We ran r2SCAN+rVV10 on an m-ZrO2 (-101) slab in vacuum (P21/c, 8 cation layers) (at -3% biaxial strain, bare) (remark: not checked against measurements; the k-mesh can miss a band edge) and found that its ionization energy averaged over both surfaces is 6.56 eV, its mean electron affinity of the two faces is 2.48 eV and its calculated E_g (counting any surface states) is 4.1 eV.